Formula; Symmetry; System; Method; Remark; Result
IrF* dissociation to Ir* and F* on the Ir(211) surface; -; -; RPBE//rev-vdW-DF2; this method puts whole depositions too far uphill; energy of reaction with all species adsorbed separately 0.52 eV
a parallel bilayer of MoSe2 on WSe2 in AbA CaC stacking; -; sites lettered from the bottom, anions in capitals, strained to a common lattice, in an applied vertical field D/ε0, positive upward, atoms held fixed, steps are vacuum above minus below, without the applied field's own drop; HSE06 on r2SCAN+rVV10 geometries; not checked against measurements; "ΔV at D/ε0 = -2 V/nm -2186.8 mV; ΔV at D/ε0 = 0 V/nm 17.6 mV; ΔV at D/ε0 = 2 V/nm 2221.8 mV"
perovskite cell of 8 BaTiO3 units with 6 of its titanium atoms replaced by tin; -; unstressed P4mm structure, one quasi-random configuration, a ≤ b ≤ c in pseudocubic notation; DFT (LDA); not checked against measurements; "lattice constant a 4.043 Å; b lattice parameter 4.043 Å; cell length c 4.076 Å; V_cell/Z 66.61 Å3; average bond angle at the anions bridging octahedra 178.3 °"
amorphous InGaZnO4 of low density (5.53 g/cm³); -; "Ga atom (bonded to 5 O; 3.78 Å from the defect) at interstitial H (charge -1; as H on metal; nearest metals In at 1.9 Å, In at 2.3 Å, Ga at 3.2 Å, In at 3.2 Å and In at 3.3 Å)"; DFT-r2SCAN; "such values missed their lab check; a learned potential made the glass; usually not the lowest form at this charge; the sign means little, as η is near 1"; "nuclear quadrupole coupling constant C_Q of ⁷¹Ga 6.4 MHz; η (EFG) 0.92"
CHC(O)CF2O adsorbate on Cu(111); -; -; r2SCAN+rVV10//rev-vdW-DF2; the same calculation in rev-vdW-DF2 missed its lab check; energy of formation from CH4(g), H2O(g), HF(g) and H2(g) 5.89 eV
gaseous AlH(NMe3); -; name: hydrido(trimethylamine)aluminium; r2SCAN-D4//ωB97X-D3(BJ); "not checked against measurements; more diffuse functions might bind the anion more; the ion is at best metastable"; E(neutral) − E(anion) at the optimised anion geometry (weakly bound fragments) 0.49 eV
substitutional Ge atom in the topmost atomic layer of the stepped Rh(211) surface; -; -; r2SCAN+rVV10 on rescaled rev-vdW-DF2 geometries; "the same calculation in rev-vdW-DF2 missed its lab check on pure metals; the slab may have a lower magnetic state"; "Ge-for-Rh substitution energy vs. solid germanium and rhodium -2.33 eV; seg. energy (ref. like site at depth 4.5 Å, negative favors this site) -1.68 eV"
solid Ti(C13H21)Cl3 (C13H21 has SMILES CCCC[c-]1c(C)c(C)c(C)c1C); -; Pbca molecular crystal, 8 f.u. per primitive cell; r2SCAN-D4//rev-vdW-DF2; the same calculation in rev-vdW-DF2 missed its lab check on differences between like compounds; "static-lattice sublimation energy 113.4 kJ/mol; latent heat of sublimation at 298 K, estimated by subtracting 2RT from the static energy 108.4 kJ/mol; change in D4 dispersion energy on sublimation (static, gas minus crystal) 65.0 kJ/mol"
ZnTe; F-43m, #216; coherent (111) twin boundary, rotation twin, +2% biaxial in-plane strain (tension positive), recurring with a period of 35 Å; DFT-r2SCAN; "not checked against measurements; a shift away from the gap comes only from the repetition"; "computed band gap reduction -0.013 eV; valence-band offset relative to the perfect crystal (positive when the edge is higher) -0.006 eV; ΔEc relative to the perfect crystal (positive = higher in energy) 0.007 eV"
YAG (Y3Al5O12); -; Ti in an interstitial position (Ti_{i}); DFT-HSE06; -; "r_min(Ti–O), charge state q = +4 1.79 Å; r_min(Ti–O), charge state q = +3 1.78 Å; r_min(Ti–O), charge state q = +2 1.93 Å; r_min(Ti–O), charge state q = 0 2.10 Å; r_min(Ti–O), charge state q = -2 2.12 Å"
bare RuAl(110) surface; -; "I atom (bonded to Hf, and to 2 Ru of the surface; one of 2 alike) of intact adsorbed HfI4, adsorbed at an areal density of 1.00/nm²"; PBEsol ΔSCF on r2SCAN+rVV10 geometries; "not checked against measurements; partly dissociated, with a bond stretched by over 18%"; I 3d5/2 binding energy plus the adsorbate-free surface's work function minus the 3d5/2 binding energy of I bonded to Hf in gaseous HfI4 -1.59 eV
AlH(CH3)2 on Al-terminated gamma-TiAl(110); -; -; detailed balance with unit sticking on r2SCAN+rVV10//rev-vdW-DF2; "the same calculation in rev-vdW-DF2 missed its lab check on binding energies; the slab's lower magnetic state isn't used"; "log10 of the desorption rate constant in s⁻¹ at 200 °C -0.8; log10 of the desorption rate constant in s⁻¹ at 300 °C 2.4; log10 of the desorption rate constant in s⁻¹ at 400 °C 4.6"
cleavage of the Si–Sn bond by HF in water for the SiH3-SnH3 cluster model of SiGeSn; -; associative pathway, 3 additional explicit waters, etchant concentration 1 mol/L; r2SCAN-D4/SMD//B3LYP-D4; "this method missed its lab check; rough, as its top isn't a saddle"; "Gibbs free energy barrier at 25 °C (largest rise from the reactants or any preceding minimum) 76.3 kJ/mol; per-bond log10 TST rate (rate in s⁻¹) for 1 M etchant at T = 25 °C -0.6"
S on a Ni site at the Σ7 (321)[-111] symmetric tilt grain boundary of CsCl-structured NiAl; -; one solute per 0.92 nm² of GB, occupying the most loosely packed Ni site; DFT-r2SCAN; not checked against measurements; segregation energy relative to a substitutional site in bulk NiAl (negative = favorable segregation) -1.66 eV
SrZnSi; P63/mmc, #194; DFT-r2SCAN optimised crystal structure; DFT-HSE06; -; "G/A (ballistic) across (0001) 0.0288 ×10¹⁵ S/m²; G/A (ballistic) across (10-10) 0.0683 ×10¹⁵ S/m²; G/A (ballistic) across (11-20) 0.0685 ×10¹⁵ S/m²; G/A (ballistic) across (10-11) 0.0647 ×10¹⁵ S/m²"
α-cristobalite SiO2(101) with 4.9 single silanols per nm²; -; "band of the bend of OH bonded to Hf and Si (mixed with the Si-O stretch of OH bonded to Si; motion of the slab's own bonds; one mode per cell) at the reacting site after the step O-H* + Hf(OMe)4 → O-Hf(OMe)3* + MeOH, 1.6 nm² cell"; r2SCAN+rVV10; "such values missed their lab check in r2SCAN+rVV10; the product may have lower forms"; harmonic wavenumber 972 cm^-1
Rh(111)/double-layer graphene coincidence interface containing B; -; most stable site, one solute atom per 0.81 nm², matched at 13:16 surface cells, rotated by 13.9°, graphene strained by -1.6% and -1.6%; r2SCAN+rVV10; an idealized interface, with no sites tried inside the graphene; "shortest B-Rh distance from the solute 2.03 Å; QTAIM charge of the B solute 0.30 e; atomic volume of the B solute (Voronoi) 8.8 Å3"
(Ca, Zr) co-doped layered hexagonal GaN with 16.7% Ca and 16.7% Zr on the cation sites, layers held flat; -; unstressed, disorder represented by a single Ga32Ca8Zr8N48 quasirandom cell; HSE06 on r2SCAN+rVV10 geometries; not checked against measurements; "valence band offset relative to the wurtzite phase (anion-aligned) 0.19 eV; conduction band edge position relative to the wurtzite conduction band edge, aligned at the anions -0.05 eV"
reaction Ti(N(CH3)2)3(Cp)* → Ti(cyclo[CCHCHCHCH])(N(CH3)2)3* + H* on Si-terminated C49-TiSi2(021) (axes a < c < b); -; -; RPBE//rev-vdW-DF2; -; Ea,app (from the gas-phase reactant) 1.95 eV
elementary step acac* → CH3CCHC(CH3)O* + O* on RhAl(110) terminated by both Al and Rh; -; acac: acetylacetonate; harmonic transition-state theory on rev-vdW-DF2; this method missed its lab check on barriers; "base-10 logarithm of the forward reaction rate constant in s⁻¹ at 200 °C 9.0; base-10 logarithm of the forward reaction rate constant in s⁻¹ at 300 °C 9.7; base-10 logarithm of the forward reaction rate constant in s⁻¹ at 400 °C 10.1; lg(k_rev/s⁻¹) at 300 °C, site-normalised, unit coverages 7.6"
antipolar orthorhombic (Pbca) ZrO2 with Sc on 12.5% of the cation sites and F on 6.25% of the anion sites; -; stress-free, one quasi-random Zr28Sc4O60F4 cell; r2SCAN+rVV10; -; "effective coordination number of scandium 6.9; average bond length lav of Sc 2.151 Å; effective coordination number of zirconium 6.8; average bond length lav of Zr 2.145 Å; effective coordination number of oxygen 3.5; average bond length lav of O 2.141 Å"
O⁻ formation from gaseous TaO(NH2)3 by electron-induced ion-pair dissociation, leaving Ta(NH2)3⁺; -; -; B2GP-PLYP-D3(BJ)//ωB97X-D3(BJ); not checked against measurements; 0 K thermochemical threshold energy 12.72 eV
diamond cubic Si; -; Se-vacancy complex (V_{Si}–Se_{Si}), charge -1, spin 1/2, about Cs symmetry, nucleus: Si with 4 Si at 2.37 to 2.43 Å, 2.43 Å from the atom with the most spin, mean of 2 alike; DD-PBE0 on HSE06 geometries; sensitive to the k-mesh; N↑ − N↓ in the atom's Voronoi cell 0.062 electrons
W_3 on clean ZrN(100); -; lowest-energy structure found, unreacted with the surface; r2SCAN+rVV10; this method missed its lab check; "cluster binding energy per atom vs. separated adatoms on the surface (positive = bound) 1.28 eV; E_(N−1) + E1 − EN (adsorbed clusters and isolated adatom) 1.89 eV; ΔE per atom relative to bulk metal 2.99 eV; per-atom atomization energy of the supported cluster, to free atoms and the bare surface 5.37 eV"